We ran r2SCAN on orthorhombic Al2GeMn3 [Cmmm] and found that its compression modulus is 104 GPa.